β-Si3N4, complex formed by magnesium replacing silicon and an interstitial hydrogen atom, in its lowest form at each charge by DFT (r2SCAN) (remark: the supercell may bias an open shell's anisotropy; not checked against measurements) → minimum principal component of the elastic dipole tensor for q = 0 (positive = expansive) 12.8 eV, intermediate eigenvalue of the elastic dipole tensor in charge state 0 (positive for lattice expansion) 15.0 eV, highest principal component of the elastic dipole tensor, P_max (charge state 0, positive for expansion of the host) 23.1 eV
(001) surface of monoclinic ZrO2, hydroxylated with 7.5 bridging OH per nm², reaction O-TiCl3* + H2O → O-TiCl2(OH)* + HCl (co-reactant's ligand exchange; following O-H* + TiCl4 → O-TiCl3* + HCl; the grafted Ti is bonded to two O and one OH of the surface), 1.07 nm² cell by transition-state theory on RPBE//r2SCAN+rVV10 (remark: r2SCAN+rVV10 missed its lab check on barriers; a lower path may exist; the barrier may be largely the molecule's release from another site; this method's largest rise lies between other states) → log_10 r for barrier crossing from the gas phase (r in s⁻¹ per unoccupied site, p = 1 Torr, T = 200 °C) -8.0, log_10 r for barrier crossing from the gas phase (r in s⁻¹ per unoccupied site, p = 1 Torr, T = 300 °C) -6.5, log_10 r for barrier crossing from the gas phase (r in s⁻¹ per unoccupied site, p = 1 Torr, T = 400 °C) -5.4, log10(kf/s⁻¹) at 100 °C starting from the adsorbed pre-reaction complex -4.6, log10(kf/s⁻¹) at 200 °C starting from the adsorbed pre-reaction complex -1.0, log10(kf/s⁻¹) at 300 °C starting from the adsorbed pre-reaction complex 1.3
perovskite CaTiO3 with 4 Ba for Ca and 4 Zr for Ti in 8 formula units, one quasi-random cell, stress-free, space group P1 by r2SCAN+rVV10 (remark: not checked against measurements) → mean distance between calcium and its coordinating neighbours 2.526 angstrom, shortest Ca–X bond (X = any bonded atom) 2.344 angstrom, effective coordination number of Ca 7.4, maximum displacement of calcium atoms from their ideal sites 0.62 angstrom, mean distance between barium and its coordinating neighbours 2.812 angstrom, shortest Ba–X bond (X = any bonded atom) 2.614 angstrom
adsorbate-free Ru(0001), C atom (bonded to 3 H and N; one of 8 alike) of intact adsorbed Hf(NMe2)4, coverage 0.99 per nm² by PBEsol ΔSCF on r2SCAN+rVV10 geometries (remark: not checked against measurements) → core-level C 1s binding-energy shift (relative to C bonded to 3 H and N in gaseous Hf(NMe2)4, a mean over 8 such atoms, after adding the adsorbate-free surface's work function) -0.34 eV
BN (F-43m), lattice B atom given an initial recoil energy, bonded to 4 N, 184-atom cell at 0 K, kicked about 3° off [111], 3° from pointing at a bonded neighbour, on a line that passes 0.1 Å from the N atom 1.6 Å ahead, one trajectory after a recoil of 39.1 eV by r2SCAN molecular dynamics → recoil atom displacement after 2.13 fs 0.54 angstrom, recoil atom displacement after 3 fs 0.72 angstrom, recoil atom displacement after 4.51 fs 0.84 angstrom, recoil atom displacement after 6.9 fs 0.75 angstrom, recoil atom displacement after 10.52 fs 0.52 angstrom, recoil atom displacement after 15.48 fs 0.29 angstrom
InGaZnO4 quenched into the amorphous state at 270 K ps⁻¹, In atom (bonded to 5 O; 3.77 Å from the defect) at an O vacancy with one H 2.3 Å away (charge -1; as H on metal; the missing O was bonded to 2 In and 2 Zn; the metals nearest to the vacant site are Zn at 1.6 Å, In at 1.8 Å, Zn at 1.9 Å, In at 2.3 Å and Ga at 3.4 Å) by HSE06 on r2SCAN geometries (remark: such values missed their lab check, which had only other elements; a learned potential made the glass; it may ionize in a larger cell; metals trap two of the electrons, and in HSE06 such forms are almost never as stable as charge +1; the sign means little, as η is near 1) → C_Q(¹¹⁵In) -280 MHz
the reaction SiClI3* → SiClI2* + I* on Si-terminated HfSi(210) (axes b < c < a) by harmonic transition-state theory on RPBE//rev-vdW-DF2 (remark: an adsorbate has partly split; a pose with a barely broken bond is lower; it probably has a faster way to split) → log10 of the rate constant of the forward reaction in s⁻¹ at 200 °C 12.7, log10 of the rate constant of the forward reaction in s⁻¹ at 300 °C 12.7, log10 of the rate constant of the forward reaction in s⁻¹ at 400 °C 12.6
zincite (ZnO), complex formed by aluminum replacing zinc and magnesium replacing zinc, charge +1, Cs symmetry, local vibrational mode: the 2nd highest of 9 by PBEsol at r2SCAN's lattice (remark: its lab check passed, but had no case like this) → harmonic vibrational frequency 669 cm⁻¹